Computed values

PBEsol gives Al2AsSb (space group I-42d, No. 122) (+1.2% biaxial strain in the (001) plane) an energy relative to the unstrained cell of 2.021 meV/atom and a mean in-plane stress, positive in tension of 1.054 GPa.
AM05 gives SrBa2As2 (space group P-3m1, No. 164) (+1.5% biaxial strain in the (0001) plane) an energy relative to the unstrained cell of 2.673 meV/atom and a mean in-plane stress, positive in tension of 0.817 GPa.
r2SCAN+D3(BJ)-ATM gives HgCd3S2Se2 (space group R3m, No. 160) (+1.12% shear strain between [0001] and [11-20]) an energy relative to the unstrained cell of 0.137 meV/atom and a shear stress of 0.145 GPa.
optPBE-vdW gives CaSn2 (space group P-3m1) (+3% uniaxial strain along [11-20]) an energy relative to the unstrained cell of 2.708 meV/atom and a uniaxial stress, positive in tension of 0.922 GPa.
PET-OMAD-S+D3(BJ) (machine-learned potential) predicts that Zr3SeS5 (space group R3, No. 146) (+1% biaxial strain in the (0001) plane, other dimensions held) has an energy relative to the unstrained cell of 2.092 meV/atom and a mean in-plane stress, positive in tension of 1.581 GPa.
MACE-MPA-0 (machine-learned potential) gives tetragonal GaAgS2 (-3% biaxial strain in the (001) plane) an energy relative to the unstrained cell of 7.337 meV/atom and a mean in-plane stress, positive in tension of -1.816 GPa.
r2SCAN+rVV10+SOC predicts that Pt2Sn3S8Se2 (space group P3m1, No. 156) (-1% uniaxial strain along [11-20]) has an energy relative to the unstrained cell of 0.943 meV/atom and a uniaxial stress, positive in tension of -1.387 GPa.
vdW-DF2 gives WZ InAs (-0.8% uniaxial strain along [0001]) an energy relative to the unstrained cell of 0.481 meV/atom and a uniaxial stress, positive in tension of -0.581 GPa.
vdW-DF2 predicts that Cd2MgSeSTe (space group Cm, No. 8) (+3% biaxial strain in the (001) plane, other dimensions held) has an energy relative to the unstrained cell of 13.20 meV/atom and a mean in-plane stress, positive in tension of 2.235 GPa.
PBEsol+D3 gives LaKS2 (space group R-3m, No. 166) (+1.5% uniaxial strain along [1-100]) an energy relative to the unstrained cell of 1.370 meV/atom and a uniaxial stress, positive in tension of 1.032 GPa.
MACE-MPA-0 (machine-learned potential) gives Rh2ZnAl (space group Fm-3m) (+2% uniaxial strain along [001], other dimensions held) an energy relative to the unstrained cell of 4.506 meV/atom and a uniaxial stress, positive in tension of 5.099 GPa.
MACE-MPA-0 (machine-learned potential) gives SnHfO4 (space group C2/c, No. 15) (+1.5% biaxial strain in the (100) plane, other dimensions held) an energy relative to the unstrained cell of 6.315 meV/atom and a mean in-plane stress, positive in tension of 5.532 GPa.